PbSe, sheet, +1.2% biaxial strain in its plane
functional: GGA-PBE
calculated Eg (direct): 1.287 eV

AgInPCl (P3m1), +4.5% biaxial strain parallel to (10-10)
functional: revPBE
calculated Eg (direct): 0.513 eV

ordered Sn0.125Ge0.125Si0.75 (R3m), +2.4% biaxial strain parallel to (0001)
functional: B3PW91
remark: doubtful: the step to a band edge, which was taken from another method's bands, may not hold here
calculated Eg (direct): 0.990 eV

Ge2SiN4 (I-42d), -3.6% biaxial strain in the (001) plane, other dimensions held
functional: HSE06@PBE
calculated Eg (direct): 4.839 eV

ordered In0.75Al0.25N (P3m1)
functional: GGA-PBEsol
calculated Eg (direct): 0.233 eV

ordered Si0.5Ge0.5 (Pmma), +2.4% equibiaxial strain in (100), other strain components zero
functional: GGA-PBE
calculated Eg (direct): 0.567 eV

Zn2STe (P-4m2)
functional: GW (G₀W₀@PBE)
calculated Eg (direct): 1.563 eV

ordered Mg0.2Zn0.8S (R3m)
functional: PBE0
calculated Eg (direct): 4.152 eV